[PBEsol+D3(BJ)] In5Ga2P5As2 (space group Imm2), Te substituting for As (next to 4 In), 1 in 4 (remark: doubtful: it includes the strain energy of another functional's geometry): substitution energy = 0.92 eV
[AM05] A15 V3Sn (space group Pm-3n), Cr substituting for Sn, 1 in 8 (remark: doubtful: it includes the strain energy of another functional's geometry): substitution energy = 0.27 eV
[PBEsol] La2Ru3Co (space group R-3m), point defect Ba_La, substituted fraction x = 1/8: substitution energy = 1.94 eV
[PBEsol] ordered Sn0.375Ge0.375Si0.25 (space group Pm), point defect Tl_Sn (next to 2 Ge, 1 Si and 1 Sn), substituted fraction x = 1/12: substitution energy = 0.99 eV
[r2SCAN+SOC] rocksalt ZrN (space group Fm-3m), point defect Ca_Zr, substituted fraction x = 1/27 (remark: doubtful): substitution energy = 0.84 eV
[HSE06] Pd6SiSb2 (space group P31m), Pb substituting for Sb, 1 in 12: substitution energy = 0.17 eV
[PET-OMat-S (machine-learned potential)] Hf2CoCu3Al2 (space group P3m1), point defect Ni_Cu (next to 3 Al, 3 Co, 1 Cu and 4 Hf), substituted fraction x = 1/12: substitution energy = -0.69 eV
[PET-OMat-S (machine-learned potential)] Tl4PbTe3 (space group I4/mcm), point defect Br_Te (8-fold site), substituted fraction x = 1/12: substitution energy = -0.74 eV
[PBEsol] TiRh4Zn2Al (space group P4/mmm), substitutional vanadium on the titanium site, substituted fraction x = 1/4: substitution energy = 1.27 eV
[PBEsol] skutterudite RhAs3, point defect Co_Rh, substituted fraction x = 1/8: substitution energy = 0.54 eV
[MACE-MPA-0 (machine-learned potential)] ErCoIn5 (space group P4/mmm), Cu substituting for Co, 1 in 4: substitution energy = 0.11 eV
[r2SCAN-L] ZrTi2NbN4 (space group P4mm), point defect Sn_Ti (site 1 of 2), substituted fraction x = 1/8 (remark: doubtful: it includes the strain energy of another functional's geometry): substitution energy = 6.30 eV